gas-phase bond fission of ZrClBr3 yielding ZrClBr2 + Br | r2SCAN-D4//ωB97X-D3(BJ) (remark: not checked against measurements) | bond dissociation energy at 0 K: 4.29 eV
2H-MoS2 [P63/mmc], Mg on Mo's site, with the pure elements as reservoirs | rev-vdW-DF2 with HSE06 band edges (remark: not checked against measurements) | formation energy with Fermi level in mid gap: 3.05 eV | most stable charge with Fermi level in mid gap: -1 e
the aqueous cleavage of the Si-N bond of SiF3-NHSiH3 (a cluster model of silicon nitride) by HCl, 3 further explicit waters, etchant at 1 mol/L, its parts already together, associative path | PBE0-D3(BJ)/SMD//B3LYP-D4 (remark: this method missed its lab check) | Gibbs energy of the product complex relative to the separated reactants (25 °C): -17.8 kJ/mol
gas-phase bond fission of HfF4(NH3) yielding HfF3(NH3) + F | r2SCAN-D4//ωB97X-D3(BJ) (remark: not checked against measurements) | bond dissociation energy at 0 K: 7.00 eV
hydroxylated monoclinic HfO2(001) surface (7.6 bridging OH/nm²), surface O atom (bonded to H and 2 Hf, and to Hf of the adsorbate; 0.1 Å above the adsorbate-free surface's top heavy atom) beside the adsorbed product of the step O-H* + Hf(NMe2)4 → O-Hf(NMe2)3* + HNMe2, adsorbate coverage of 0.95 per nm² | r2SCAN on r2SCAN+rVV10 geometries (remark: the product may have lower forms) | Bader charge of O (ground state): -1.35 e | Bader charge of O (with the core hole, counting its charge): -0.87 e
the Si vacancy on Mo/Si-terminated A15 Mo3Si(211), ideal cut, lowest-energy termination | RPBE (remark: not checked against measurements; this ideal face wouldn't be stable in equilibrium) | effective formation energy (against the bulk, stoichiometric crystal at 300 °C): 2.19 eV
m-zirconia, palladium at the zirconium position, charge state -2 | r2SCAN (remark: such values missed their lab check, which had only other elements) | initial-state Zr 3d binding-energy shift from the perfect crystal (one atom 4.1 Å from the defect's centre, the higher in value of 2 sorts there): -0.49 eV | initial-state Zr 3d binding-energy shift from the perfect crystal (one atom 4.6 Å from the defect's centre): -0.47 eV
TiN(111), with a full layer of NH in the places of the next N, N atom (in C6H18HfN3; bonded to 2 C and Hf; accepting an H bond from N; one of 3 alike) of the adsorbed product of the step N-H* + Hf(NMe2)4 → N-Hf(NMe2)3* + HNMe2, coverage 1.08 per nm² | r2SCAN ΔSCF on r2SCAN+rVV10 geometries (remark: not checked against measurements; an idealized termination; the product may have lower forms) | initial-state part of the N 1s shift (relative to N bonded to 2 C and Hf in gaseous Hf(NMe2)4, after adding the adsorbate-free surface's work function): -1.10 eV
gaseous LuMe, name: methyllutetium | binary-encounter-Bethe (BEB) theory on Hartree-Fock orbitals with an ωB97M-V threshold (remark: not checked against measurements; Hartree-Fock's electronic state may differ from DFT's) | total electron-impact ionization cross section at 8 eV: 0.693 Å² | total electron-impact ionization cross section at 10 eV: 1.61 Å² | total electron-impact ionization cross section at 12 eV: 2.53 Å² | total electron-impact ionization cross section at 15 eV: 3.75 Å² | total electron-impact ionization cross section at 20 eV: 5.53 Å² | total electron-impact ionization cross section at 30 eV: 7.40 Å²
the gas-phase ion-pair formation e⁻ + SiBrI → SiBr⁺ + I⁻ + e⁻ | CCSD(T)//ωB97X-D3(BJ) (remark: not checked against measurements) | thermochemical threshold energy at 0 K: 7.15 eV
tungsten disilicide [I4/mmm, no. 139], C11b-type structure, uniaxially strained normal to (110), without Poisson contraction | PBEsol (remark: not checked against measurements; in r2SCAN an instability sets in before the peak) | ideal strength in uniaxial strain (first peak of the true stress): 43.4 GPa | engineering tensile strain at the peak stress: 24 %
boron subphosphide [R-3m, no. 166] | rev-vdW-DF2 (remark: on a k-mesh that can miss the band edges) | theoretical band gap: 2.57 eV [measured: band gap 3.3 eV (boron carbide type, 300 K, indirect, E perpendicular to c, optical absorption)]
tetragonal (P42/nmc) ZrO2 with Gd on 12.5% of the cation sites, Ge on 6.25% of the cation sites and compensating vacancies on 3.12% of the O sites, stress-free, one quasi-random Zr26Gd4Ge2O62 cell | r2SCAN (remark: the same calculation in r2SCAN+rVV10 missed its lab check; the tetragonal cell is distorted, and is tetragonal only on average) | mean static permittivity (at fixed strain): 32.7 | lowest principal static permittivity (at fixed strain): 27.2 | middle principal static permittivity (at fixed strain): 32.9 | highest principal static permittivity (at fixed strain): 38.0
amorphous oxide with a metal composition of In:Ga:Zn = 1:4:1, In atom (bonded to 5 O; to 6 O without the defect; 3.66 Å from the defect) at interstitial H (charge -1; as H on metal; nearest metals Ga at 1.5 Å, Zn at 1.7 Å, Ga at 2.9 Å, Ga at 3.3 Å and Ga at 3.4 Å) | r2SCAN (remark: not checked against measurements; a learned potential made the glass; usually not the lowest form at this charge; without the cell's charged background, about 0.2 eV higher per unit of positive charge; with the core hole its sign may differ) | initial-state In 1s binding-energy shift (relative to its element's mean in the defect-free film): -0.47 eV | initial-state In 1s binding-energy shift (relative to the same atom without the defect): -0.04 eV
otherwise clean Ge(001)-2×1 with one Sn atom as the first atom's dimer partner, reaction H* + H* → H2(g) (recombinative desorption) at neighbouring atoms of two dimers in one row (Ge-H and Ge-H), A = 2.56 nm² per surface cell | r2SCAN+rVV10 | H-H distance at the transition state (a bond that the reaction forms): 1.07 Å | Ge-H distance at the transition state (a bond that the reaction breaks, shorter of two): 1.81 Å | Ge-H distance at the transition state (a bond that the reaction breaks, longer of two): 1.83 Å | lower bound on the transition state's imaginary frequency: 1058 cm-1
amorphous InGaO_x (In/Ga = 3/1), O atom (bonded to 3 In and 1 Ga; 2.38 Å from the defect) at an O vacancy holding two H (charge +2; as one H on metal and a hydroxyl; the missing O was bonded to 1 In and 2 Ga; nearest metals Ga at 1.7 Å, Ga at 2.2 Å, In at 2.4 Å, In at 3.2 Å and Ga at 3.4 Å) | HSE06 on r2SCAN geometries (remark: such values missed their lab check; a learned potential made the glass; includes a lasting rearrangement of the glass) | quadrupole coupling C_Q of ¹⁷O: -2.99 MHz
bare silicon (001) wafer surface, 2×1 reconstructed, reaction BH3(g) → BH2* + H* (dissociative adsorption; BH2 goes to the Ge atom and H to the Si atom) at the two atoms of one dimer (bare Si and bare Ge), A = 2.36 nm² per surface cell | r2SCAN+rVV10 (remark: other bonds change too) | length of the new B-Ge bond in the product: 1.98 Å | length of the new H-Si bond in the product: 1.50 Å
amorphous In-Ga-Zn oxide (In:Ga:Zn = 1:3:6), Zn atom (with a share of the trapped electrons; neighbours O at 1.99, 2.00 and 2.00 Å; nearest metal In at 2.59 Å; 4.65 Å from the defect) at interstitial H (charge -1; as a hydroxyl; nearest metals Zn at 2.4 Å, Zn at 2.7 Å, In at 2.7 Å, In at 2.7 Å and In at 2.8 Å) | r2SCAN ΔSCF (remark: not checked against measurements; a learned potential made the glass; metals trap two of the electrons, and in HSE06 such forms are almost never as stable as charge +1; includes a lasting rearrangement of the glass; without the cell's charged background, about 0.2 eV higher per unit of positive charge) | core-level Zn 2p binding-energy shift (relative to its element's mean in the defect-free film): 0.09 eV
4H-silicon carbide, sulfur at the carbon position, at the h site of C, total magnetic moment 1 μ_B for q = +1 and 0 μ_B for q = 0 | HISS (remark: such values missed their lab check) | vertical photoionization energy (electron release from charge 0): 1.18 eV | vertical emission energy if radiative (hole capture at charge 0): 2.50 eV | vertical photoionization energy (hole release from charge +1): 3.64 eV
elementary step SiCl3OH* + * → SiCl3* + OH* on tetragonal MoSi2(112) with Si termination | harmonic transition-state theory on rev-vdW-DF2 (remark: this method missed its lab check on barriers) | log10 of the forward rate constant in s⁻¹ (200 °C): 3.4 | log10 of the forward rate constant in s⁻¹ (300 °C): 4.8 | log10 of the forward rate constant in s⁻¹ (400 °C): 5.9 | log10 of the backward rate constant in s⁻¹ (300 °C, per site at unit coverages): -4.1 | log10 of the reaction probability per collision from the gas (300 °C): -7.6
gas-phase ion-pair formation e⁻ + Hf(NH2)3(NMe2) → Hf(NH2)2(NMe2)⁺ + NH2⁻ + e⁻ | ωB97M-V//ωB97X-D3(BJ) (remark: not checked against measurements) | thermochemical threshold energy at 0 K: 9.52 eV
gas-phase reaction SnCl3(SH) → SnCl3 + SH | PBE0-D3(BJ) (remark: not checked against measurements) | bond dissociation enthalpy at 298 K: 275.2 kJ/mol | reaction entropy at 298 K and 1 bar: 143 J/(mol K)
gas-phase dissociation RuCp(allyl)(CO) → RuCp(CO) + allyl | r2SCAN-D4//ωB97X-D3(BJ) (remark: not checked against measurements) | bond dissociation energy at 0 K: 3.45 eV
gaseous Ti(OEt)2, name: diethoxotitanium | ωB97M-V//ωB97X-D3(BJ) | Ti 4s share of the orbital emptied by vertical ionization: 51 % | Ti 3d share of the orbital emptied by vertical ionization: 45 % | root-mean-square radius of the orbital emptied by vertical ionization: 1.6 Å